- aluminum nitride AlN, diffusion of aluminum-site tin via aluminum vacancies, path: the lowest for long-range travel within one plane, charge -2: r2SCAN (remark: not checked against measurements) migration barrier Em 2.71 eV